BLYP predicts that Ag3CuNi2Sn2 (P-4m2) (-1.6% biaxial strain in the (001) plane) (remark: doubtful: it relaxed to a cell whose proportions differ from the given one's by over 8%) has a volume of 17 Å³/atom.